First-principles data

compound & case & method & remark & result \\
\hline
alpha-cristobalite SiO2 (101) surface, single silanol coverage 4.9 /nm² & reaction O-H* + Fe(acac)3 → O-Fe(acac)2* + Hacac (first ligand exchange), in-plane supercell area 1.63 nm² & r²SCAN+rVV10 & not checked against measurements & adsorption energy before reaction (negative if bound) -1.39 eV; reaction energy (from the separated reactants to the separated products) -0.53 eV; reaction energy (from the separated reactants to the separated products, at the best site found) -0.81 eV; reaction energy (from the separated reactants to the adsorbed products, before desorption) -1.26 eV; desorption energy of the gaseous product 0.73 eV \\
fluorinated wurtzite ZnO(10-10), with 11.9 F per nm² & ligand transfer F* + Al(CH3)2(OCH3) → OCH3* + AlF(CH3)2, which hands OCH3 to a top Zn atom (originally bonded to 4 F and 1 O), 1.34 nm² cell & HSE06-D3(BJ)//r²SCAN+rVV10 & not checked against measurements; the surface is metastable, as it has a lower form & adsorption energy before reaction (negative if bound) -2.33 eV \\
H-covered Si(100)-(2×1) at 1 ML (one H per dimer atom) & reaction Si-H* + Cu(dmap)2 → Si-Cu(dmap)* + Hdmap (ligand exchange on a hydrogen-ended surface; dmap = 1-dimethylamino-2-propoxo), in-plane supercell area 1.18 nm² & RPBE//r²SCAN+rVV10 & not checked against measurements & adsorption energy before reaction (negative if bound) 0.49 eV; reaction energy (from the separated reactants to the separated products) 0.17 eV; reaction energy (from the separated reactants to the separated products, at the best site found) 0.35 eV; reaction energy (from the separated reactants to the adsorbed products, before desorption) 1.01 eV; desorption energy of the gaseous product -0.84 eV \\
MgF2 (110) & ligand transfer F* + Al(C2H5)3 → C2H5* + AlF(C2H5)2, which hands C2H5 to a top Mg atom (originally bonded to 5 F), 1.58 nm² slab cell & HSE06-D3(BJ)//r²SCAN+rVV10 & not checked against measurements & adsorption energy before reaction (negative if bound) -1.85 eV; reaction energy (from the separated reactants to the separated products) 1.63 eV; reaction energy (from the separated reactants to the adsorbed products, before desorption) -1.11 eV; desorption energy of the gaseous product 2.73 eV; reaction energy (from the separated reactants to the separated products, in the surface's lowest form found) 1.35 eV \\
β-phase Si3N4 (0001) surface functionalized with fluorine at 6.0 atoms/nm² and NH at 6.0 groups/nm² & etch step H(g) → H (on the site's own Si), with the surface's N-Si parted (the first reaction of H• near the Si-N back bond (to *NH) of (*N)2(*NH)SiF), A_cell = 1.50 nm² & HSE06-D3(BJ)//r²SCAN+rVV10 with a ωB97M-V cluster correction & not checked against measurements & adsorption energy before reaction (negative if bound) 0.00 eV; reaction energy (from the separated reactants to the product) 1.36 eV \\
bare (111) facet of bixbyite-structured In2O3 & ligand transfer O* + MoF6 → O-MoF5* + F*, which hands F to a top In atom (originally bonded to 5 O), 1.78 nm² slab cell & r²SCAN+rVV10 & not checked against measurements & adsorption energy before reaction (negative if bound) -1.94 eV \\
α-AlF3(01-12) plus one AlF3 unit & ligand transfer F* + SiI(CH3)3 → I* + SiF(CH3)3, which hands I to the added Al atom (originally bonded to 5 F), 1.92 nm² slab cell & r²SCAN+rVV10 & not checked against measurements & adsorption energy before reaction (negative if bound) -1.01 eV; reaction energy (from the separated reactants to the adsorbed products, before desorption) -0.69 eV; reaction energy (from the separated reactants to the separated products, in the surface's lowest form found) -0.03 eV \\
otherwise bare InN(11-20) & reaction NH3(g) + CH3* → NH2* + CH4(g) (exchange with a surface group; the molecule's H atom bonds to the surface group's C atom, and the rest of the molecule stays on the surface) at a surface In atom, N-H at a neighbouring site, 1.40 nm² periodic surface cell & RPBE//r²SCAN+rVV10 & not checked against measurements & adsorption energy before reaction (negative if bound) -0.86 eV; reaction energy (from the separated reactants to the separated products) 0.01 eV; reaction energy (from the separated reactants to the adsorbed products, before desorption) 0.14 eV; desorption energy of the gaseous product -0.13 eV \\
hydroxylated rutile SnO2(110), with 4.7 terminal OH and 4.7 bridging OH per nm² & reaction O-Sn(iPr)(NMe2)2* + H2O → O-Sn(iPr)(NMe2)(OH)* + HNMe2 (co-reactant's ligand exchange; following O-H* + Sn(iPr)(NMe2)3 → O-Sn(iPr)(NMe2)2* + HNMe2; the grafted Sn is bonded to one O of the surface), 1.29 nm² cell & rev-vdW-DF2//r²SCAN+rVV10 & not checked against measurements; sensitive to the slab's thickness & adsorption energy before reaction (negative if bound) -0.66 eV \\
Ge(100)-(2×1), with one H on each dimer atom & reaction Ge-H* + SiCl4 → Ge-Cl* + SiHCl3 (ligand's swap with surface hydrogen), 1.28 nm² cell & RPBE//r²SCAN+rVV10 & not checked against measurements & adsorption energy before reaction (negative if bound) 0.39 eV; reaction energy (from the separated reactants to the separated products) 0.03 eV; reaction energy (from the separated reactants to the adsorbed products, before desorption) 0.27 eV; desorption energy of the gaseous product -0.24 eV \\
HfO2 (amorphous, OH coverage 6.7 nm⁻²) & reaction O-TiCl3* + H2O → O-TiCl2(OH)* + HCl (co-reactant's ligand exchange; following O-H* + TiCl4 → O-TiCl3* + HCl; the grafted Ti is bonded to one O and one OH of the surface), A_cell = 1.19 nm² & rev-vdW-DF2//r²SCAN+rVV10 & not checked against measurements; one patch of a glass that a learned potential made & adsorption energy before reaction (negative if bound) -0.57 eV; reaction energy (from the separated reactants to the separated products) -0.02 eV; reaction energy (from the separated reactants to the adsorbed products, before desorption) -0.51 eV; desorption energy of the gaseous product 0.49 eV \\
hydroxylated α-Al2O3(0001), with 15.3 bridging OH per nm² & reaction O-H* + BF3 → O-BF2* + HF (first ligand exchange), 1.37 nm² cell & HSE06-D3(BJ)//r²SCAN+rVV10 & not checked against measurements & adsorption energy before reaction (negative if bound) -1.49 eV; reaction energy (from the separated reactants to the separated products) -0.17 eV; reaction energy (from the separated reactants to the adsorbed products, before desorption) -0.83 eV; desorption energy of the gaseous product 0.66 eV \\
TiN(111) with Ti termination, clean & etch step CF4(g) → CF3 (on 3 Ti) + F (on 3 Ti) (CF4 breaking its C-F bond), 0.93 nm² slab cell & RPBE//r²SCAN+rVV10 & not checked against measurements; its electronic state is in doubt; r2SCAN+rVV10's magnetism here may be an artefact & adsorption energy before reaction (negative if bound) 0.09 eV; reaction energy (from the separated reactants to the product) -2.67 eV \\
CuCl(110) & ligand transfer Cl* + Zn(C2H5)2 → C2H5* + ZnCl(C2H5), which hands C2H5 to a top Cu atom (originally bonded to 3 Cl), 1.60 nm² cell & RPBE//r²SCAN+rVV10 & not checked against measurements; the whole slab distorted, so it may not be the real surface & adsorption energy before reaction (negative if bound) 0.52 eV; reaction energy (from the separated reactants to the adsorbed products, before desorption) 1.10 eV; reaction energy (from the separated reactants to the separated products, in the surface's lowest form found) 0.02 eV \\
GaN(0001), with OH on three in four of the top Ga atoms and H2O on the rest & reaction O-H* + ZnEt2 → O-ZnEt* + C2H6 (first ligand exchange), 1.05 nm² cell & rev-vdW-DF2//r²SCAN+rVV10 & not checked against measurements; the polar slab has an unscreened field & adsorption energy before reaction (negative if bound) -0.29 eV \\
clean AlN(0001)-2×2 with Al adatoms & reaction PH3(g) → PH2* + H* (dissociative adsorption; PH2 goes to the Al rest atom and H to the Al adatom) at an adatom and the nearest rest atom (bare Al and bare Al), 1.00 nm² cell & HSE06-D3(BJ)//r²SCAN+rVV10 & not checked against measurements & adsorption energy before reaction (negative if bound) -1.64 eV \\
bare cubic zinc-blende ZnS(110) & etch step Cl2(g) → Cl (on 1 S) + Cl (on 1 Zn) (Cl2 breaking its Cl-Cl bond), 1.22 nm² slab cell & r²SCAN+rVV10 & not checked against measurements & adsorption energy before reaction (negative if bound) -0.45 eV; reaction energy (from the separated reactants to the product) -0.96 eV \\
clean GaAs(111)A-(2×2) surface & reaction Zn(CH3)2(g) → ZnCH3* + CH3* (dissociative adsorption; ZnCH3 goes to the As atom and CH3 to the Ga atom) at two bonded surface atoms (bare Ga and bare As), in-plane supercell area 1.66 nm² & HSE06-D3(BJ)//r²SCAN+rVV10 & not checked against measurements & adsorption energy before reaction (negative if bound) -0.59 eV; reaction energy (from the separated reactants to the product) -1.87 eV \\
LiF(100) & ligand transfer F* + SiI4 → I* + SiFI3, which hands I to a top Li atom (originally bonded to 5 F), 1.18 nm² cell & ωB97M-V//r²SCAN+rVV10 & not checked against measurements & adsorption energy before reaction (negative if bound) -0.52 eV; reaction energy (from the separated reactants to the adsorbed products, before desorption) 0.23 eV; reaction energy (from the separated reactants to the separated products, in the surface's lowest form found) -0.16 eV \\
hydrogen-terminated 4H-SiC(0001) with one Si-H bond per top-layer Si atom & etch step (*C)3Si(OH) + H2O(g) → (*C)2Si(OH)2 + *CH (H2O breaking the Si-C back bond), A_cell = 0.98 nm² & RPBE//r²SCAN+rVV10 & not checked against measurements; on the hexagonally stacked one of this polytype's two terraces & adsorption energy before reaction (negative if bound) -0.14 eV; reaction energy (from the separated reactants to the product) 2.03 eV \\
H-terminated Si0.5Ge0.5(100)-(2×1) with one H per dimer atom & etch step (*Ge)(*Si)(*SiH)GeH + H2O2(g) → (*Si)(*SiH)GeH(OH) + *Ge(OH) (H2O2 breaking the Ge-Ge back bond), reacting Ge with initial Ge–H 1.54 Å, Ge–Si 2.40 and 2.46 Å and Ge–Ge 2.44 Å, 2.44 Å bond cleaved, 1.22 nm² supercell & r²SCAN+rVV10 & not checked against measurements; one random arrangement of the alloy & adsorption energy before reaction (negative if bound) -0.33 eV; reaction energy (from the separated reactants to the product) -2.82 eV \\
fluorinated bixbyite Y2O3(111), F areal density 3.1 × 10¹⁴ cm⁻² & ligand transfer F* + SiHCl(CH3)2 → Cl* + SiHF(CH3)2, which hands Cl to a top Y atom (originally bonded to 3 O and 3 F), 1.94 nm² slab cell & ωB97M-V//r²SCAN+rVV10 & not checked against measurements; the reagent may bind far more strongly at the surface's O & adsorption energy before reaction (negative if bound) -0.69 eV \\